Computed values

| Compound | Symmetry | Theory | Y 4d orbital occupancy per atom | Y 4d-band center vs. EF (occupied states) [eV] | Rh 4d orbital occupancy per atom | Rh 4d-band center vs. EF (occupied states) [eV] | Zn 3d orbital occupancy per atom | Zn 3d-band center vs. EF (occupied states) [eV] |
|---|---|---|---|---|---|---|---|---|
| Zn3Rh9Y3Si2 | P-62m | r²SCAN | 2.1 | -2.77 | 8.5 | -2.45 | 10 | -6.94 |